Computed values

According to r2SCAN+U, Li₃Mg₂Ni₂IrO₈ in Cmm2 has a volume of 9.1 Å³ per atom.
At the r2SCAN meta-GGA level, Hf₂Mn₂Fe₂Si₅ in Ibam shows a largest atomic moment of 2.60 μB, a magnetisation of 0.00 T, a size of the spin polarisation at Fermi level of 0.00 % and a lead of parallel spins over the best other order of -52 meV per magnetic atom.
According to r2SCAN+U, YCuO3 in Pnma has a shear modulus of 67 GPa and a Young's modulus of 174 GPa.
According to r2SCAN meta-GGA, Pd₇Pt₆Cu₁₉ in Fm3̄m has a volume of 13.0 Å³ per atom.
According to HSE06 hybrid DFT, MgZnTe₂ in I4̄2d has a formation energy of -0.82 eV per atom.
According to r2SCAN+rVV10, ScMoSbO₆ in Pc has a volume of 11.5 Å³ per atom.
According to a test of r2SCAN's magnetic order (no splitting calculated), Ca3IrO6 in R-3 (remark: not an altermagnet) has a mean altermagnetic splitting in HSE06 of 0.000 eV.
According to r2SCAN meta-GGA, Sr₂InAlO₅ in Ima2 has a magnetic moment of 0.00 μB per atom.
At the r2SCAN meta-GGA level, Li₄Fe₄GeAs₃ in P4mm shows a magnetic moment of 0.00 μB per atom.
According to r2SCAN meta-GGA, Ir2SiO7 in P21 has a density of 7.13 g/cm³, an energy above competing phases of 121 meV/atom, a cohesive energy of 5.24 eV/atom and a states at Fermi level of 0.33 per eV per atom.
At the r2SCAN meta-GGA level, MgVO₂ in P2/c shows a formation energy of -2.60 eV per atom.
According to r2SCAN meta-GGA, TaVGe2 in P21 has a density of 10.06 g/cm³, an energy above competing phases of 85 meV/atom, a cohesive energy of 5.37 eV/atom and a states at Fermi level of 0.40 per eV per atom.